First-principles data

With rev-vdW-DF2, we obtain for Bi2In2Te5 (P-3m1, no. 164) a net magnetization of 0.00 μB per atom.
With DFT-r2SCAN, we obtain for Y3CoO6 (Cmc21) a net magnetization of 0.40 μB per atom.
Calculations on MnPd3Cu4(010) (Pmm2, no. 25) with DFT-r2SCAN yield a surface energy σ of 1.66 J/m².
Calculations on Li2CaAg (Pnna, no. 52) with DFT-r2SCAN yield an atomic volume of 22.8 Å³/atom.
Calculations on BaPt3In2(30-31) (P6/mmm, no. 191) with DFT-r2SCAN yield a surface energy σ of 0.91 J/m².
With r2SCAN+rVV10, we obtain for KHg(NO3)Cl2 (P6_3/mmc, no. 194) an E_form of -0.99 eV/atom.
Calculations on Tl24Zn7GeCl40 (I-4m2, no. 119) with HSEsol yield a calculated energy gap including spin-orbit interaction of 3.20 eV, a crystallographic density D_x of 5.73 g/cm³ and a signed distance to the hull of all other phases (positive above) of 11 meV/atom.
With r2SCAN+rVV10, we obtain for Cd8Zn3ReTe12 (P1, no. 1) a net magnetization of 0.00 μB per atom.
With DFT-r2SCAN, we obtain for W31Zn (Fm-3m) an E_form of 0.04 eV/atom.
Calculations on CuAl3As2Se2 (P-4m2, no. 115) with DFT-r2SCAN yield a crystallographic density D_x of 4.23 g/cm³, a signed distance to the hull of all other phases (positive above) of 10 meV/atom and a cohesive energy of the solid of 3.87 eV/atom.
Calculations on a neutral Pd vacancy in CaPd2Ag (I4/mmm) with DFT-PBEsol yield a vacancy-induced Δμ_tot of 0.00 μB.
With DFT-PBEsol, we obtain for Hf3GaN (Cmcm, no. 63) a net magnetization of 0.00 μB per atom.